First-principles data

OH-terminated α-cristobalite SiO2(101) with 4.9 single Si-OH groups per nm², band of the antisymmetric Mo-Cl stretch of Cl bonded to Mo (one mode per cell) at the reacting site after the step O-MoCl4* + H2O → O-MoCl3(OH)* + HCl (earlier: MoCl5 binds at O-H and loses Cl as HCl), slab model with a cell area of 1.6 nm² by r2SCAN+rVV10 (remark: the product may have lower forms) -> mean internuclear distance r of the bonds taking part in the stretch 2.280 Å, longitudinal Cartesian force constant between the bonded atoms 12.0 eV/Å²